DFT results

crystal; space group; system; method; result
tetragonal PtPdCaGe2; I-4m2; -; LDA; average DOS within approximately ±0.2 eV of the Fermi level 0.520 states/eV per atom
monoclinic Mo8W2Nb (100) surface; C2/m; 16.8-Å-thick slab; r²SCAN; average DOS within approximately ±0.2 eV of the Fermi level 0.679 states/eV per atom
tetragonal NiPt2 (001) surface; I4/mmm; 16.5-Å-thick slab; rVV10; "average DOS within approximately ±0.2 eV of the Fermi level 1.329 states/eV per atom; spin polarization ratio near the Fermi energy -49.16 %; highest spin magnetic moment among all atomic sites 0.936 μ_B; orbital magnetic moment of the most magnetic element 0.015 μ_B"
tetragonal Ag2RhMg3 (101) surface; P4/mmm; 9.1-Å-thick slab; rVV10; average DOS within approximately ±0.2 eV of the Fermi level 0.366 states/eV per atom
tetragonal Sn4Rh (100) surface; P4/nbm; 12.6-Å-thick slab; r²SCAN; average DOS within approximately ±0.2 eV of the Fermi level 0.468 states/eV per atom
Ru3Sc4Si; -; film, in (110) orientation,, ~9 Å thick, indexed on the ordered crystal's axes, outermost Ru replaced by Ni; HSE03; average DOS within approximately ±0.2 eV of the Fermi level 0.513 states/eV per atom
trigonal NbTa2HfN4; P3m1; -; LDA; average DOS within approximately ±0.2 eV of the Fermi level 0.188 states/eV per atom
trigonal Bi2Ti3HfP2 (11-20) surface; P3m1; 3.7-Å-thick slab; r²SCAN+D3(BJ)+SOC; average DOS within approximately ±0.2 eV of the Fermi level 0.670 states/eV per atom
Sc6PtCu5; Cmmm; (010) surface, 20.5 Å film; r²SCAN; average DOS within approximately ±0.2 eV of the Fermi level 0.704 states/eV per atom
cubic Rh3Sc (311) surface; Pm-3m; 7.0-Å-thick slab; r²SCAN; average DOS within approximately ±0.2 eV of the Fermi level 0.992 states/eV per atom
tetragonal Pd8Mg (110) surface; I4/mmm; 11.7-Å-thick slab; LDA; average DOS within approximately ±0.2 eV of the Fermi level 1.330 states/eV per atom
tetragonal Ru3Nb5 (110) surface; P4/mmm; 6.7-Å-thick slab; r²SCAN+SOC; average DOS within approximately ±0.2 eV of the Fermi level 0.935 states/eV per atom